DFT results

PBEsol on rescaled r2SCAN geometries gives a free-standing 0.8 nm diameter [100] nanowire of CuAl2 [I4/mcm] (21 atoms per repeat, as Al14Cu7) (remark: not checked against measurements) an E − E_bulk per atom at 0 K of 0.681 eV/atom and an effective surface energy γ_eff at 0 K (excess energy per nominal area) of 1.51 J/m^2.
DFT-r2SCAN gives a free-standing 2.22 nm thick (111) film of Ir [Fm-3m] (10 atomic layers) (remark: not checked against measurements) an E − E_bulk per atom at 0 K of 0.202 eV/atom and an effective surface energy γ_eff at 0 K (excess energy per nominal area) of 2.51 J/m^2.